Simulation summary

r2SCAN+rVV10 gives fluorinated bixbyite In2O3(111), with 3.4 bridging F per nm², after replacing 0.6 O per nm² by 2 F each (1.78 nm² cell) an avg. Bader partial charge, added F on 3 In of -0.79 e and a ⟨d(F–In)⟩ for added F bonded to 3 In of 2.386 Å.
HSE06-D3//r2SCAN+rVV10 predicts that Zr(NEtMe)4 adsorbed on dried amorphous SiO2, with strained, exposed Si and 1.4 free OH per nm² (0.69 intact molecules per nm²) (remark: the same calculation in r2SCAN+rVV10 missed its lab check; one small patch, and a learned potential made the glass; the surface is metastable, as it has a lower form; at best metastable, as a reacted form is lower in r2SCAN+rVV10) has a ΔE_ads (negative means binding) of -2.83 eV.
ωB97M-V//ωB97X-D3(BJ) predicts that the gas-phase ion-pair formation e⁻ + iPr → CH3CH⁺ (rearranged) + CH3⁻ + e⁻ (parent molecule: isopropyl radical) (remark: not checked against measurements) has a thermochemical threshold at 0 K of 11.35 eV.
ωB97M-V/SMD//B3LYP-D4 gives the cleavage of the Ge–Si bond by aqueous OH⁻ in the GeH(SiH₃)(OH)-SiH₃ cluster model of SiGe (microsolvated by 3 extra waters, 1 mol/L etchant, associative route) (remark: this method missed its lab check) a G_rel of the reactant complex (RC) at 25 °C, with the infinitely separated reactants set to zero of 12.3 kJ/mol, a Gibbs free energy of the first transition state (Ge-O bond formation and H transfer) relative to the separated reactants at 25 °C of 34.5 kJ/mol, a free-energy difference at 25 °C (first intermediate, an adduct, minus separated reactants) of 30.8 kJ/mol, a Gibbs free energy change ΔG on going from the separated reactants to the second TS (Ge–Si scission) at 25 °C of 78.3 kJ/mol, a ΔG(separated reactants → Int2) at 25 °C, with the bond cleaved and a new substituent on the central atom of 74.2 kJ/mol and a ΔG‡ for H transfer via TS3 measured from the separated reactants at 25 °C of 84.8 kJ/mol.